With r2SCAN, we obtain for the FeAu3 (212) surface in P4/mmm a surface energy σ of 1.06 J m⁻².